* Si–F bond cleavage in Si(OH)3-F by H2O in aqueous solution, no further explicit solvent waters, etchant at 1 M, associative pathway: r2SCAN-D4/SMD//B3LYP-D4 (remark: this method missed its lab check) Gibbs free energy barrier at 25 °C (largest rise from the reactants or any preceding minimum) 126.0 kJ/mol, log10 k (Eyring, per bond, k in s⁻¹, 25 °C, pure water) -9.3
* the reaction NiCl2* + Si(CH3)3* → NiCl* + SiCl(CH3)3* on Ni(111): harmonic transition-state theory on r2SCAN+rVV10//rev-vdW-DF2 (remark: the same calculation in rev-vdW-DF2 missed its lab check on barriers; only an estimate, as no saddle converged) 200 °C forward rate constant per site at unit coverages, log10(k/s⁻¹) -6.8, 300 °C forward rate constant per site at unit coverages, log10(k/s⁻¹) -3.5, 400 °C forward rate constant per site at unit coverages, log10(k/s⁻¹) -1.2, base-10 logarithm of the per-site reverse rate constant in s⁻¹ at 300 °C and unit coverages 5.0
* transition state for the gas-phase protolysis reaction Hf(CH3O)I3 + CH3OH → Hf(CH3O)2I2 + HI, on the singlet surface: ωB97X-D3(BJ) breaking Hf–I bond length 3.20 Å, Mayer bond order of the breaking Hf–I bond 0.29, breaking H–O bond length 1.55 Å, Mayer bond order of the breaking H–O bond 0.14, Hf-O distance (forming bond) 1.99 Å, MBO(Hf···O) for the bond being formed 0.85
* AlN(0001) with 75% of the top-layer Al atoms terminated by OH and 25% by H2O, etch step *Al + *OH + HCl(g) → *Al-Cl + H2O(g) (HCl turning OH into H2O), lateral cell size: 1.00 nm²: rev-vdW-DF2//r2SCAN+rVV10 (remark: not checked against measurements; includes a rearrangement after desorption; other bonds change too; the polar slab has an unscreened field; the surface is metastable, as it has a lower form) desorption energy E_des of the volatile product 0.18 eV
* amorphous In-Ga-Zn oxide (In:Ga:Zn = 1:1:2), hydroxyl's O at interstitial H (charge +1): LAK with a full core hole on r2SCAN geometries (remark: such values missed their lab check; a learned potential made the glass; some sites include a lasting rearrangement of the glass) mean shift of the O K-edge absorption onset for the 4 sites coordinated by 1 Ga and 1 Zn, relative to the same atom in the defect-free structure 1.94 eV, mean shift of the O K-edge absorption onset for the 7 sites coordinated by 2 In and 1 Zn, relative to the same atom in the defect-free structure 1.90 eV, mean shift of the O K-edge absorption onset for the 3 sites coordinated by 1 In and 1 Ga, relative to the same atom in the defect-free structure 2.07 eV, mean change in the O K-edge absorption threshold of each atom on introducing the defect, over the 3 O atoms bonded to 1 In, 1 Ga and 1 Zn 2.17 eV, mean shift of the O K-edge absorption onset for the 9 sites coordinated by 1 In and 2 Zn, relative to the same atom in the defect-free structure 2.01 eV, averaged shift in the absorption threshold energy of the O K edge relative to the same atom without the defect, 3 sites bonded to 3 Zn 1.53 eV
* amorphous ternary oxide containing indium and zinc in a mole ratio of 5 to 1, O atom (bonded to 4 In; 2.75 Å from the defect) at an O vacancy holding two H (charge 0; as two H on metals; the missing O was bonded to 2 In and 1 Zn; nearest metals Zn at 1.9 Å, In at 2.2 Å, In at 2.4 Å, Zn at 3.2 Å and In at 3.4 Å): r2SCAN meta-GGA (remark: such values missed their lab check; a learned potential made the glass; the structure isn't a minimum in HSE06) electric quadrupole coupling constant C_Q of the O-17 nucleus 3.42 MHz, quadrupolar asymmetry parameter ηQ 0.83
* amorphous oxide with a metal composition of In:Ga:Zn = 3:2:1, O atom (bonded to 1 In and 2 Ga; to 2 In and 2 Ga without the defect; 3.31 Å from the defect) at an O vacancy holding two H (charge +2; as one H on metal and a hydroxyl; the missing O was bonded to 2 In, 1 Ga and 1 Zn; nearest metals Zn at 1.8 Å, Ga at 1.9 Å, In at 2.8 Å, In at 2.8 Å and In at 3.2 Å): r2SCAN meta-GGA (remark: such values missed their lab check; a learned potential made the glass) electric quadrupole coupling constant C_Q of the O-17 nucleus 3.90 MHz, quadrupolar asymmetry parameter ηQ 0.40
* HfZrO4 in Pc, Ti-Ga pair (Ti_Hf–Ga_Hf), polar orthorhombic phase, Hf and Zr in alternate (001) planes, charge -1, atom: Ti with 7 O at 1.80 to 2.46 Å, part of the defect: PBEsol ΔSCF on r2SCAN geometries (remark: such values missed their lab check, which had only other elements) ΔEB(Ti 2p) relative to Ti_Hf (q = 0) -0.36 eV
* anatase TiO2 (I41/amd) with Zr on 1.56% of the Ti sites (4.6×10²⁰ cm⁻³), periodic array of neutral dopants, at the undoped r2SCAN lattice, no spin-orbit coupling: LAK on r2SCAN geometries (remark: not checked against measurements) number of free carriers per dopant atom in the host bands 0.00
* interstitial H in amorphous InGaZnO4 of low density (5.24 g/cm³), mean over sites: HISS (remark: a learned potential made the glass; not checked against measurements; some of its traps are shallow in r2SCAN, and may ionise in a larger cell) transition level ε(-1/+1) measured down from the CBM -0.18 eV, depth of the ε(+1/-1) transition level below the CBM, after any downhill hop at each charge -0.18 eV
* Cl2 on the (101) face of fluorinated anatase TiO2 with 5.2 terminal F and 5.2 bridging F per nm², molecular adsorption, coverage 0.86 nm⁻²: ωB97M-V//r2SCAN+rVV10 (remark: not checked against measurements) ΔE_ads (negative means binding) -0.25 eV
* Ge(100)-(2×1), with one OH and one H on each dimer, and every OH on the same side of the row, etch step (*Ge)2(*GeH)Ge(OH) + HCl(g) → (*Ge)2(*GeH)GeCl + H2O(g) (HCl replacing OH), at the Ge that starts bonded to O at 1.80, Ge at 2.44, Ge at 2.45 and Ge at 2.52 Å, whose 1.80 Å bond breaks, 1.28 nm² cell: r2SCAN+rVV10 (remark: not checked against measurements; a proton is already shared or passed in the adsorbed state) energy change on adsorption of the intact reactant (negative if bound) -0.79 eV
* MgZnO2(Pmc21):W_Zn 12.5%, 2.6×10²¹ cm⁻³, ordered-alloy crystal, periodically repeated neutral dopant, fixed undoped r2SCAN cell, mirror-only (m) site, no spin–orbit coupling: TASK on r2SCAN geometries (remark: not checked against measurements; the host is distorted throughout the cell; another form is close in energy, and other methods may prefer it; the valence band edge is ill-defined) mean energy of the lowest majority-spin W d level in the conduction band above the valence band edge 4.57 eV, lower edge of the lowest majority-spin W d band in the conduction band relative to the VBM 4.52 eV, lowest majority-spin W d CB resonance, upper edge above Ev 4.63 eV, occupancy of the lowest majority-spin W d resonance in the conduction band 0.0 %, share on W of the lowest majority-spin W d level in the conduction band 72 %
* hexagonal TaN in P-62m, vacancy-mediated migration of Ni, occupying the Ta lattice site, associated with a missing Ta atom: r2SCAN meta-GGA (remark: this method missed its lab check; may not be converged with the cell's size) activation energy of diffusion at a fixed vacancy concentration 3.64 eV
* rutile GeO2 (P42/mnm) containing 2.2×10²¹ cm⁻³ substitutional Ce on Ge sites (6.25% site fraction), periodic array of neutral dopants, undoped r2SCAN lattice, site symmetry mmm, no SOC: HSE06 on r2SCAN geometries (remark: not checked against measurements; another form is close in energy, and other methods may prefer it) doping-induced valence band edge shift (aligned at the host cores) 0.024 eV, remaining spectral weight at the top of the valence band 95 %, Ce contribution to the valence band maximum 0.1 %, EC(doped) − EC(undoped) with the host cores aligned 0.376 eV, spectral weight retained by the conduction band edge 84 %, Ce contribution to the conduction band minimum 0.3 %
* monoclinic GaAl7N8 in Cm, Li substituting for Ga, alloy with an ordered atomic arrangement: DD-RSH-CAM transition level ε(-2/-1) measured from the VBM 2.47 eV, transition level ε(-2/-1) measured down from the CBM 3.52 eV